- Sn2NiF6 (P-3), spins alternating (0001) planes: r²SCAN+rVV10 a 5.800 Å, c 4.266 Å, mass per unit volume 5.478 g/cm3, mean distance to the closest neighbouring atom 2.079 Å
- BaSrAu3Al4As (Pmm2): DFT (r2SCAN) a 4.585 Å, lattice constant b 4.599 Å, c 10.45 Å, mass per unit volume 7.526 g/cm3, mean distance to the closest neighbouring atom 2.779 Å